Simulation summary

We ran DFT-PBEsol on Pt2Si3(0001) (space group P6_3/mmc) and found that its surface energy is 1.35 J/m².